HSE06 run on KTl2InBr4 (space group P2/m), (100) plane strained biaxially by -1.6% finished: theoretical band gap = 2.4 eV
LDA run on ordered In0.5Ga0.5F3 (space group R-3) finished: theoretical band gap = 4.5 eV
MN15-L run on MgZr3N (space group Pmmm) finished: theoretical band gap = 0.0 eV
HSE06 run on Zn2SnSiAs4 (space group I-42m), (001) plane strained biaxially by +1.6% finished: theoretical band gap = 0.6 eV
HSE06 run on cristobalite-type aluminium orthophosphate (space group I-4), (001) plane strained biaxially by -2% finished: theoretical band gap = 7.6 eV [lab value: unstrained AlPO4 (phase not stated): optical gap 8.1 eV]
HSEsol run on Sc4AuCu3 (space group P4/mmm) finished: theoretical band gap = 0.0 eV
HSE06 run on Ta6TiVCo4 (space group Amm2) finished: theoretical band gap = 0.0 eV
PBEsol+DMFT run on Zr5Cr (space group Cmmm) finished: theoretical band gap = 0.0 eV